Calculations on AuSb2Sn (No. 65) with PET-OMat-S (machine-learned potential) yield a shear modulus (Hill average) of 12.39 GPa, a Young's modulus (Hill average) of 34.52 GPa, a Poisson's ratio (Hill average) of 0.393, a longitudinal speed of sound in a polycrystal of 2.845 km/s, a transverse speed of sound in a polycrystal of 1.193 km/s and an elastic Debye temperature of 134.4 K.
Calculations on Al2CoIr(110) surface (No. 123) (film 6.2 angstroms in thickness) with DFT (r2SCAN) yield a density of states within about 0.2 eV of the Fermi level of 0.482 states/eV per atom, a spin polarisation near the Fermi level of -15.71 % and a largest spin moment on one atom of 1.183 μB.
Calculations on CrNiP2Sr(100) surface (No. 119) (film 3.8 angstroms in thickness) with DFT (r2SCAN) yield a density of states within about 0.2 eV of the Fermi level of 0.669 states/eV per atom, a spin polarisation near the Fermi level of 12.70 % and a largest spin moment on one atom of 3.074 μB.
With DFT (r2SCAN), we obtain for AgPd5(110) surface (No. 123) (film 11.7 angstroms in thickness) a work function of 4.95 eV.